DFT results

With ωB97M-V//ωB97X-D3(BJ), we obtain for the gas-phase dissociative ionization e⁻ + Zn(OMe) → Zn + OCH3⁺ (rearranged) + 2 e⁻ (remark: not checked against measurements) a reaction threshold energy from thermochemistry at 0 K of 8.24 eV.
With CCSD(T)//ωB97X-D3(BJ), we obtain for the gas-phase dissociative ionization e⁻ + SiMe2(NMe2)2 → SiMe2(NMe2) + NMe2⁺ + 2 e⁻ (remark: not checked against measurements; a ground state's spin is unsure; the ion is taken intact, though it has a lower isomer) a reaction threshold energy from thermochemistry at 0 K of 13.10 eV.
Calculations on the gas-phase dissociative ionization e⁻ + Ru(chd)(CO)3 → Ru(CO)3⁺ + chd + 2 e⁻ (chd: 1,3-cyclohexadiene) with B2GP-PLYP-D3(BJ)//ωB97X-D3(BJ) (remark: not checked against measurements) yield a reaction threshold energy from thermochemistry at 0 K of 10.80 eV.
Calculations on the gas-phase dissociative ionization e⁻ + Mo(C4H6)(CO)3 → Mo(CO)3⁺ + 1,3-C4H6 + 2 e⁻ (ligand: butadiene) with ωB97M-V//ωB97X-D3(BJ) (remark: not checked against measurements; far from the other functionals) yield a reaction threshold energy from thermochemistry at 0 K of 10.05 eV.
Calculations on the gas-phase ion-pair formation e⁻ + i-C3F7I → CF3CICF3⁺ + F⁻ + e⁻ (parent molecule: heptafluoro-2-iodopropane) with PBE0-D3(BJ)//ωB97X-D3(BJ) (remark: not checked against measurements) yield a reaction threshold energy from thermochemistry at 0 K of 10.34 eV.
Calculations on the gas-phase dissociative ionization e⁻ + Co(SiCl3)(CO)3 → Co(CO)3 + SiCl3⁺ + 2 e⁻ with PBE0-D3(BJ)//ωB97X-D3(BJ) (remark: not checked against measurements; the double hybrid and the other functionals disagree) yield a reaction threshold energy from thermochemistry at 0 K of 10.08 eV.
With r2SCAN-D4//ωB97X-D3(BJ), we obtain for the gas-phase dissociative electron attachment e⁻ + AcOMe → CH3OCO⁻ + CH3 (parent molecule: methyl acetate) (remark: not checked against measurements) a reaction threshold energy from thermochemistry at 0 K of 2.60 eV.
With CCSD(T)//ωB97X-D3(BJ), we obtain for the gas-phase DI channel e⁻ + SbHBr₂ → 2e⁻ + SbBr₂⁺ + H (remark: not checked against measurements) a reaction threshold energy from thermochemistry at 0 K of 10.65 eV.
Calculations on the gas-phase dissociative ionization e⁻ + Rh(C5Me5)(CO)2 → Rh(C5Me5)(CO)⁺ + CO + 2 e⁻ with ωB97M-V//ωB97X-D3(BJ) (remark: not checked against measurements) yield a reaction threshold energy from thermochemistry at 0 K of 8.06 eV.
Calculations on the gas-phase dissociative ionization e⁻ + Ga(dmae) → Ga⁺ + dmae + 2 e⁻ (dmae: 2-dimethylaminoethoxo) with r2SCAN-D4//ωB97X-D3(BJ) (remark: not checked against measurements) yield a reaction threshold energy from thermochemistry at 0 K of 10.32 eV.
With r2SCAN-D4//ωB97X-D3(BJ), we obtain for the dissociative attachment process e + SnF₂(OH)₂ → F⁻ + SnF(OH)₂ in the gas phase (remark: not checked against measurements) a reaction threshold energy from thermochemistry at 0 K of 1.32 eV.
Calculations on the gas-phase dissociative ionization e⁻ + InMe2(nPr) → InMe(nPr)⁺ + CH3 + 2 e⁻ with PBE0-D3(BJ)//ωB97X-D3(BJ) (remark: not checked against measurements) yield a reaction threshold energy from thermochemistry at 0 K of 8.23 eV.